Simulation summary

1. MoV3Se8 [Pm]: rVV10 density of states within about 0.4 eV of the Fermi energy 0.514 states/eV per atom, degree of spin polarisation around EF -14.58 %, maximum site-projected spin moment 0.933 Bohr magnetons
2. PdGa5 [I4/mcm], neutral N in an interstitial position (N_i), calculated in a cell of 24 atoms: r2SCAN meta-GGA density of states within about 0.4 eV of the Fermi energy 0.231 states/eV per atom
3. Mn2Ga5 [P4/mbm], Ni incorporated on the Mn sublattice (Ni_Mn), sublattice concentration 1/12: r2SCAN meta-GGA density of states within about 0.4 eV of the Fermi energy 0.401 states/eV per atom, degree of spin polarisation around EF 2.40 %, total magnetization of the cell 28.56 Bohr magnetons, maximum site-projected spin moment 3.119 Bohr magnetons
4. La2Rh2Pd4B [P4/mmm], Pt substituting for Pd (13-fold site), 1 in 16: r²SCAN+SOC (remark: doubtful) density of states within about 0.4 eV of the Fermi energy 0.197 states/eV per atom
5. Ru4Ir [R-3m], neutral Ir vacancy defect (v_Ir), calculated in a cell of 35 atoms: r2SCAN meta-GGA density of states within about 0.4 eV of the Fermi energy 1.020 states/eV per atom
6. MgZr3 [Pmmn], neutral Mg interstitial, 32-atom cell: DFT-LDA density of states within about 0.4 eV of the Fermi energy 1.070 states/eV per atom
7. ScIr2Co [C2/m]: DFT-LDA density of states within about 0.4 eV of the Fermi energy 1.302 states/eV per atom, degree of spin polarisation around EF -18.39 %, maximum site-projected spin moment 0.537 Bohr magnetons
8. Ru5Rh3Co4 [P3m1], Ni incorporated on the Co sublattice (Ni_Co) (next to 6 Co, 3 Rh and 3 Ru), with 6.25% nickel: r2SCAN meta-GGA density of states within about 0.4 eV of the Fermi energy 0.963 states/eV per atom, degree of spin polarisation around EF -15.50 %, total magnetization of the cell 28.35 Bohr magnetons, maximum site-projected spin moment 1.975 Bohr magnetons
9. Heusler MnCo2Sn: DFT (PBEsol) density of states within about 0.4 eV of the Fermi energy 0.450 states/eV per atom, degree of spin polarisation around EF 48.95 %, maximum site-projected spin moment 3.146 Bohr magnetons [experiment: ordered moment 3.6 μB (L2_1, for Mn)]
10. ordered Sn0.6Ge0.1Si0.3 [R3m], neutral Si vacancy defect (v_Si) (next to 3 Si and 1 Sn), calculated in a cell of 30 atoms: HSE06 hybrid DFT density of states within about 0.4 eV of the Fermi energy 0.209 states/eV per atom
11. HfNb2VN4 [P3m1], neutral N vacancy (next to 3 Hf and 3 Nb), 32-atom cell: r2SCAN meta-GGA density of states within about 0.4 eV of the Fermi energy 0.373 states/eV per atom
12. Mg3Ni8Sn [Cm], neutral Ni vacancy defect (v_Ni) (site 3 of 4), calculated in a cell of 36 atoms: r2SCAN meta-GGA density of states within about 0.4 eV of the Fermi energy 0.930 states/eV per atom